First-principles data

DFT-PBEsol predicts that Ti$_8$CoIr in P2$_1$/m has a mean density of states in a window of roughly ±0.4 eV centred on E$_F$ of 1.264 states/eV per atom.